DFT results

Q: What does ωB97X-D3(BJ) give for the reactant complex of the gas-phase addition Mo((CH3)3CN)2Cl2 + N2H4 → Mo((CH3)3CNH)((CH3)3CN)(NH2NH)Cl2 (singlet)?
A: The H–N distance (bond broken in the reaction) is 1.02 Å, the H-N Mayer bond order (bond broken by the reaction) is 0.98, the Mo-N internuclear distance for the bond formed in going from reactants to products is 2.31 Å, the Mayer bond index of the Mo-N bond that the reaction creates is 0.49, the H-N internuclear distance for the bond formed in going from reactants to products is 2.68 Å and the Mayer bond index of the H-N bond that the reaction creates is 0.00.

Q: What does ωB97X-D3(BJ) give for the reactant complex of the gas-phase protolysis Mo((CH3)3CN)2(N(CH3)2)2 + CH3CH(CH3)OH → Mo(CH3CH(CH3)O)((CH3)3CN)2(N(CH3)2) + HN(CH3)2 (singlet)?
A: The H-N internuclear distance for the bond formed in going from reactants to products is 1.99 Å and the Mayer bond index of the H-N bond that the reaction creates is 0.03.

Q: What does ωB97X-D3(BJ) give for the gas-phase protolysis Ru(Me-amd)2(CO)2 + CH3CH(CH3)OH → Ru(CH3CH(CH3)O)(Me-amd)(CO)2 + HMe-amd (HMe-amd: N,N'-dimethylacetamidine, Me-amd: N,N'-dimethylacetamidinate)?
A: The H-N bond length in the second product (bond formed by the reaction) is 1.00 Å and the Mayer bond order of the new H-N bond in the second product is 0.97.

Q: What does ωB97X-D3(BJ) give for the reactant complex of the gas-phase reaction MoCp2 + cyclo[NHSiH2NHSiH2] → MoH(cyclo[NSiH2NHSiH2])Cp2 (triplet; second reactant: a molecular model of a silazane ring of two Si; surface modeled: silicon nitride)?
A: The H–N distance (bond broken in the reaction) is 1.00 Å, the H-N Mayer bond order (bond broken by the reaction) is 0.94, the Mo-H internuclear distance for the bond formed in going from reactants to products is 3.19 Å, the Mayer bond index of the Mo-H bond that the reaction creates is 0.02, the Mo-N internuclear distance for the bond formed in going from reactants to products is 3.79 Å and the Mayer bond index of the Mo-N bond that the reaction creates is 0.00.